Calculated properties

- NiIrGeSi [#31]: GGA-PBEsol mass density 10.62 g/cm³, average nearest-neighbor distance ⟨dNN⟩ 2.362 angstrom, lattice parameter along the a axis 3.500 angstrom, cell parameter along the b axis 5.288 angstrom, unit cell dimension c 5.940 angstrom, average Ir-site bond length (10 nearest neighbors) 2.594 angstrom
- K3Cl2I [P-6m2], at 8 GPa: LDA electron band mass 0.43 mₑ
- Al₃PAs₂ [#8]: GGA-PBEsol volume 22.1 Å3/atom
- Mo₂Ta₂GeSi₇ [#99]: r²SCAN DOS within ~0.4 eV of EF 0.223 states/eV per atom
- AlCrHfC [#186]: GGA-PBE DOS within ~0.2 eV of EF 0.484 states/eV per atom, DOS spin polarization near EF -9.42 %, largest on-site spin moment 0.992 Bohr magnetons
- Al₂Ga [#139]: revPBE volume 17.3 Å3/atom
- SnTiCaSrO₆ [#47], under 10 GPa: GGA-PBEsol longest Sr bond length in the first coordination shell 2.766 angstrom, relative change in volume ΔV/V0 -5.000 %
- CdMgS₂ [#122]: GGA-PBEsol c33 74.10 GPa, c44 26.25 GPa
- InY₂N₃ [#164], uniaxially strained by -1% along [0001]: PET-OMAD-S (machine-learned potential) volume 13.6 Å3/atom
- antiperovskite Co₄N, NM calculation: r2SCAN+rVV10 (remark: doubtful: it includes the strain energy of another functional's geometry) energy relative to the ferromagnetically initialized state 509.6 meV per Co atom
- Li4AlGa3O8 [P1]: PET-OMAD-S+D3(BJ) (machine-learned potential) volume 10.3 Å3/atom
- 27R-SiC [#160], ε = +4.5% along [0001], all other strain components zero: GGA-PBEsol average nearest-neighbor distance ⟨dNN⟩ 1.900 angstrom, smallest first-neighbour distance of carbon 1.899 angstrom, longest C bond length in the first coordination shell 1.964 angstrom